Simulation summary

At the RPBE ΔSCF on r2SCAN+rVV10 geometries level, a surface Ta atom (bonded to 10 Ta, and to 2 O of the adsorbate; 0.1 Å above the adsorbate-free surface's top heavy atom) beside reacted O2 (split into 2 × O (on Ta)) on clean Ta(110) (areal coverage of 0.81 per square nanometer) (remark: other products may be lower) shows an E$_B$(Ta 4f7/2) (E$_F$ = 0, calibrated to one experimental line) of 22.64 eV and a ΔBE(Ta 4f7/2) vs. the substrate peak of 1.07 eV. According to RPBE ΔSCF on r2SCAN+rVV10 geometries, a surface Ta atom (bonded to 5 N, and to C of the adsorbate; 0.5 Å below the adsorbate-free surface's top heavy atom; one of 2 alike) beside intact adsorbed pyrrole on clean cubic TaN(100) in a distorted geometry (areal coverage of 0.65 per square nanometer) (remark: its lab check passed, but had no case like this; the thin slab distorts; the surface is metastable, as it has a lower form; the slab is probably too thin, so it may be 0.4 eV off; its calibration, in a metal, may not carry over) has an E$_B$(Ta 4f7/2) (E$_F$ = 0, calibrated to one experimental line) of 23.58 eV.